Computed values

When one impact of a neutral 25 eV Xe atom on clean Si(100) (p(2×2), buckled dimers) (impacting along the normal, in-plane distances 1.79 Å from the uppermost Si and 0.84 Å from an Si 1.4 Å below the top, at 0 K) is calculated with RPBE on r²SCAN geometries (remark: not checked against measurements; a longer run might end differently; not converged with the k-mesh; one trajectory, not a mean), the lasting energy change (of the relaxed slab and whatever left it, at rest, over the untouched slab and the free projectile) is 4.89 eV.